Computed values

Formula & Symmetry & Functional & Remark & Result \\
\hline
triclinic NaCuZr2F11 & P-1 & r2SCAN & - & effective density of valence states at 300 K 1.7e+21 per cm³; distance to the next valence band of its spin 0.78 eV; distance to the valence top of the other spin 0.82 eV \\
tetragonal Sr2La2MgRuO8 & P4/mmm & r2SCAN & - & electrons per atom (filled shells, La 5d) 1.2; band centre from the Fermi level (filled shells, La 5d) -3.19 eV; electrons per atom (filled shells, La 4f) 0.2; band centre from the Fermi level (filled shells, La 4f) -2.42 eV; electrons per atom (filled shells, Ru 4d) 5.9; band centre from the Fermi level (filled shells, Ru 4d) -4.03 eV \\
tetragonal In2Ga9Sn & P4/mmm & r2SCAN & - & states at the Fermi level per eV per atom of its element (In 5s) 0.13; states at the Fermi level per eV per atom of its element (In 5p) 0.22; states at the Fermi level per eV per atom of its element (Ga 4s) 0.13; states at the Fermi level per eV per atom of its element (Ga 4p) 0.26; states at the Fermi level per eV per atom of its element (Sn 5s) 0.097; states at the Fermi level per eV per atom of its element (Sn 5p) 0.33 \\
monoclinic Rb4CuAuP2 & C2/m & r2SCAN+rVV10 & - & mean Bader charge (Rb) 0.73 e; mean Bader charge (Cu) -0.03 e; mean Bader charge (Au) -0.57 e; mean Bader charge (P) -1.16 e \\
tetragonal K2NpBr2Cl4 & I4/mmm & r2SCAN+U & - & net magnetic moment 0.0 μB/atom \\
tetragonal KMoO(PO4)Cl & P4/nmm & r2SCAN+U & - & field gradient Vzz (K) -0.35 ×10²¹ V/m²; field gradient's asymmetry (K) 0.00; quadrupole coupling size (K) 0.513 MHz; highest NQR line (K) 0.257 MHz; field gradient Vzz (Mo) 8.56 ×10²¹ V/m²; field gradient's asymmetry (Mo) 0.00 \\
tetragonal Mn3FeIr12 & P4/mmm & r2SCAN & - & plasma frequency 4.88 eV; rms Fermi velocity 3.76 ×10⁵ m/s; resistivity times mean free path 8.74 ×10⁻¹⁶ Ω m²; lowest plasma frequency 4.12 eV; highest plasma frequency 5.22 eV; resistivity times mean free path along best axis 7.80 ×10⁻¹⁶ Ω m² \\
Fr2UCl6 & P-3m1 & r2SCAN+U & - & net magnetic moment 0.2 μB/atom \\
FeBi2 & I4/mcm & r2SCAN & metallic, and in good metals electrons carry most of the heat & bulk over shear modulus 3.50; longitudinal sound speed 2.90 km/s; transverse sound speed 1.32 km/s; mean sound speed 1.49 km/s; Debye temperature 154 K; minimum lattice thermal conductivity 0.37 W/(m K) \\
orthorhombic Y6Rh2Bi & Immm & r2SCAN & - & magnetisation 0.022 T; spin polarisation at Fermi level -15 % \\
Sr3Ag2Bi3 & Cmcm & r2SCAN+rVV10 & - & plasma frequency 1.92 eV; rms Fermi velocity 3.81 ×10⁵ m/s; resistivity times mean free path 53.0 ×10⁻¹⁶ Ω m²; lowest plasma frequency 1.74 eV; highest plasma frequency 2.15 eV; resistivity times mean free path along best axis 41.1 ×10⁻¹⁶ Ω m² \\
triclinic C3H6LiO7P & P-1 & HSE06 & - & theoretical band gap 4.7 eV \\
tetragonal CaSe2 & I4/mcm & r2SCAN & - & mean Bader basin volume (Ca) 13.8 Å³; mean Bader basin volume (Se) 29.9 Å³ \\
tetragonal Zr2NiRuBi2 & I-42d & GW (G0W0@r2SCAN) & - & quasiparticle weight at valence top 0.76; quasiparticle weight at conduction bottom 0.73 \\
orthorhombic Y2ScIn2 & Immm & r2SCAN & - & resistivity times mean free path along worst axis 47.9 ×10⁻¹⁶ Ω m²; spin polarisation of current 37 % \\
tetragonal CrMnPt14 & P4/mmm & r2SCAN & - & mean Bader basin volume (Cr) 9.3 Å³; mean Bader basin volume (Mn) 9.4 Å³; mean Bader basin volume (Pt) 15.9 Å³ \\
monoclinic LaPt2GeSb & P21/m & r2SCAN & - & unscreened plasma energy of free electrons 4.38 eV; least unscreened plasma energy over polarisations 3.20 eV; lowest plasmon 12.83 eV; sunlight absorbed by an opaque piece 47 %; daylight through a 10 nm film 32 %; width of hyperbolic range 0.00 eV \\
trigonal KBiVBr6 & P-31c & r2SCAN+U+rVV10 & - & net magnetic moment 0.3 μB/atom \\
hexagonal HoCo6Ge6 & P6/mmm & r2SCAN & - & absorption of a small sphere in water (400 to 700 nm) 12 μm²/μm³; absorption of a small sphere in water (700 to 1350 nm) 4.7 μm²/μm³ \\
KBrF4 & I4/mcm & HSE06 & - & theoretical band gap 5.1 eV \\
monoclinic C14H14MnN2O5S2 & C2/c & r2SCAN+rVV10 & - & other spins edge below the valence band top 1.55 eV; other spins edge above the conduction band bottom 0.10 eV \\
rhombohedral La7RhCl12 & R-3 & r2SCAN+rVV10 & - & volume 34 Å³/atom \\
orthorhombic Tm2Pt & Pnma & r2SCAN & - & reflectance (450 nm) 46 %; reflectance (550 nm) 51 %; reflectance (633 nm) 50 %; reflectance (650 nm) 49 % \\
orthorhombic TbMnGe & Pnma & r2SCAN & - & mean Bader basin volume (Tb) 18.1 Å³; mean Bader basin volume (Mn) 16.5 Å³; mean Bader basin volume (Ge) 25.7 Å³ \\